First-principles data

N on the O site near the a-SiO₂/a-InGaZnO₄ heterointerface (interface model 2) (within non-crystalline InGaZnO₄, 3.5 Å from interface no. 1) was studied in TASK (remark: one site in one model; one charge is only metastable; the glass itself may hold the carrier; the defect moves or rebonds away from this site; includes a wider rearrangement of the stack; an unsure charge correction; the same calculation in HSE06 missed its lab check), where its trap energy ET − EV for the +7/+5 transition, with respect to the a-InGaZnO₄ valence band equals -0.90 eV.